First-principles data

At the OFR2 level, Si_{Ge} (4-fold site) in strontium platinum aluminum germanide (Sr₂Pt₄AlGe₃) (space group P4̄m2) (substitution level 1/12) shows a near-Fermi-level density of states (DOS, window half-width ≈ 0.4 eV) of 0.538 states/eV per atom.

According to HSE03, La3Ni2N3SbP (space group Cmcm) has a near-Fermi-level density of states (DOS, window half-width ≈ 0.4 eV) of 0.245 states/eV per atom and a mixing enthalpy with respect to I4/mmm La₃Ni₂N₃P₂ and I4/mmm La₃Ni₂N₃Sb₂ of 15.90 meV atom⁻¹.

According to DFT-r2SCAN, Hf2ZrN (space group Pnna) has a near-Fermi-level density of states (DOS, window half-width ≈ 0.4 eV) of 0.567 states/eV per atom.

According to DFT-r2SCAN, intermetallic Au₆AgIn₃ (space group P2₁/m) has a near-Fermi-level density of states (DOS, window half-width ≈ 0.4 eV) of 0.286 states/eV per atom.

At the BEEF-vdW level, neutral V_{Fr} in francium gallium phosphide (FrGaP) (space group Immm) (periodic cell with 30 atoms) shows a near-Fermi-level density of states (DOS, window half-width ≈ 0.4 eV) of 0.227 states/eV per atom.

At the DFT-HSE06 level, a neutral Pt vacancy (site 1 of 3) in Sn2Pt3S3Se7 (space group P3m1) (45-atom cell) shows a near-Fermi-level density of states (DOS, window half-width ≈ 0.4 eV) of 0.204 states/eV per atom.

At the DFT-HSE06 level, neutral Znᵢ in intermetallic Ca₃ZnAl₃Sn₂ (space group P31m) (periodic cell with 27 atoms) shows a near-Fermi-level density of states (DOS, window half-width ≈ 0.4 eV) of 0.289 states/eV per atom.

At the DFT-r2SCAN level, intermetallic ScFe₄Ga₄Al₄ (space group I4/mmm) shows a near-Fermi-level density of states (DOS, window half-width ≈ 0.4 eV) of 0.474 states/eV per atom, a spin polarization near the Fermi level of -29.52 % and a largest local magnetic moment (spin contribution) of 2.081 μ_B.

According to GAM, neutral V_{Pt} in intermetallic PtAu₃Ag₄ (space group P1̄) (periodic cell with 32 atoms) has a near-Fermi-level density of states (DOS, window half-width ≈ 0.4 eV) of 0.312 states/eV per atom.

According to DFT-HSE06, a neutral Sn vacancy in Pd8InSn2 (space group Immm) (33-atom cell) has a near-Fermi-level density of states (DOS, window half-width ≈ 0.4 eV) of 0.281 states/eV per atom.

According to SOGGA, intermetallic Sr₂Cu₂Zn (space group C2/m) has a near-Fermi-level density of states (DOS, window half-width ≈ 0.4 eV) of 0.541 states/eV per atom.

At the DFT-PBEsol level, neutral V_{O} (5-fold site) in strontium scandium ruthenium oxide (Sr₂ScRuO₆) (space group C2/m) (periodic cell with 30 atoms) (remark: not the ground state) shows a near-Fermi-level density of states (DOS, window half-width ≈ 0.4 eV) of 0.260 states/eV per atom, a spin polarization near the Fermi level of -41.53 %, a net spin magnetic moment per cell of 8.999 μ_B and a largest local magnetic moment (spin contribution) of 1.831 μ_B.

At the DFT-r2SCAN level, a neutral Sc-on-Mg antisite in Mg3Sc3Rh2 (space group P-62m) (24-atom cell) shows a near-Fermi-level density of states (DOS, window half-width ≈ 0.4 eV) of 0.724 states/eV per atom.

According to DFT-r2SCAN, neutral V_{Al} in intermetallic Ca₃Pd₄Al₄ (space group I4̄2m) (periodic cell with 33 atoms) has a near-Fermi-level density of states (DOS, window half-width ≈ 0.4 eV) of 0.447 states/eV per atom.

At the DFT-PBEsol level, W_{Ti} in titanium niobium silicide (TiNbSi) (space group P31m) (substitution level 1/9) shows a near-Fermi-level density of states (DOS, window half-width ≈ 0.4 eV) of 0.792 states/eV per atom.

According to DFT-PBEsol, TiHf2NbC4 (space group R3m) has a near-Fermi-level density of states (DOS, window half-width ≈ 0.4 eV) of 0.233 states/eV per atom.